Simulation summary

compound	space group	system	method	mean atomic volume [Å³/atom]
hexagonal BaPtBi	#187	at 2 GPa	WC	29.4
tetragonal TiTaO4	#119	-1.5% uniaxial strain along [100]	DFT-PBE	12.7